- amorphous InGaZnO4 with a low mass density of 4.75 g cm⁻³, O atom (neighbours Zn at 1.92 Å (which has 4 O), In at 2.01 Å (5 O), In at 2.19 Å (2 O); 3.15 Å from the defect) at an O vacancy holding one H (charge -1; as H on metal; the missing O was bonded to 2 In and 1 Ga; nearest metals Ga at 1.9 Å, In at 2.0 Å, In at 3.1 Å, Zn at 3.1 Å and In at 3.8 Å): r2SCAN meta-GGA (remark: not checked against measurements; a learned potential made the glass; it may ionize in a larger cell; metals trap two of the electrons, and in HSE06 such forms are almost never as stable as charge +1; without the cell's charged background, about 0.2 eV higher per unit of positive charge; with the core hole its sign may differ) initial-state O 1s binding-energy shift (relative to its element's mean in the defect-free film) -0.77 eV, initial-state O 1s binding-energy shift (relative to the same atom without the defect) -0.83 eV